r2SCAN+rVV10 predicts that clean amorphous InGaZnO4 with adsorbed TaCl5 (coverage 0.86 per nm², intact) (remark: partly dissociated, with a bond stretched by over 18%; one small patch, and a learned potential made the glass; a bond of the surface opens) has an E_def(surface) of 3.73 eV, a ΔE_def of the adsorbate of 2.76 eV, a ΔE_int of the deformed adsorbate and slab of -10.11 eV, a nonlocal correlation contribution to the adsorption energy (dispersion) of -0.40 eV, a change in zero-point energy upon adsorption of 0.03 eV and an ω_max of the adsorbate (harmonic) of 409 cm^-1.